1. TaSiC2 (P3m1): GGA-PBEsol (remark: doubtful: it includes the strain energy of another functional's geometry) formation energy 0.11 eV/atom
2. ThCd₃ (P6₃/mmc, no. 194): r2SCAN+SOC (remark: doubtful: it includes the strain energy of another functional's geometry) formation energy -0.19 eV/atom
3. ZrTiN₂ (P6̄m2, no. 187): GGA-PBEsol formation energy -1.83 eV/atom
4. MgHfO₃ (R3̄, no. 148): DFT-LDA formation energy -3.60 eV/atom
5. ZrMo₂O₈ (P3̄m1, no. 164): DFT-LDA (remark: doubtful: it includes the strain energy of another functional's geometry) formation energy -2.62 eV/atom
6. In₂GaS₄ (P3m1, no. 156), atomically thin sheet, 1 ML: PBEsol+D3(BJ) (remark: doubtful: it includes the strain energy of another functional's geometry) formation energy -0.53 eV/atom
7. Si₃Ge₂C₃ (Fmm2, no. 42): MS2 (remark: doubtful: it includes the strain energy of another functional's geometry) formation energy 0.31 eV/atom
8. Mg2SiO4 (Fd-3m): DFT-LDA formation energy -2.98 eV/atom; vs observed: formation enthalpy = -2127 kJ/mol (ringwoodite, 298 K)
9. SnGeCSiO₈ (Imm2, no. 44): GGA-PBE (remark: doubtful: it includes the strain energy of another functional's geometry) formation energy -1.48 eV/atom
10. MnP-type ZrTe: GGA-PBE formation energy -0.88 eV/atom
11. Y₃NiPd₂Al₃ (P6̄, no. 174): revPBE (remark: doubtful: it includes the strain energy of another functional's geometry) formation energy -0.76 eV/atom
12. Mg₄Zn₃O₇ (C2/m, no. 12): MACE-MPA-0 (machine-learned potential) formation energy -2.24 eV/atom
13. NiAg₃ (Pm3̄m, no. 221): GGA-PBEsol formation energy 0.18 eV/atom
14. TlIn (R3̄m, no. 166): GGA-PBE formation energy 0.02 eV/atom
15. Hf₃SeS₅ (P31m, no. 157), atomically thin sheet, 1 ML: PBE+D3(BJ) formation energy -1.55 eV/atom
16. double perovskite MgLa₂TiO₆: GGA-PBEsol formation energy -3.37 eV/atom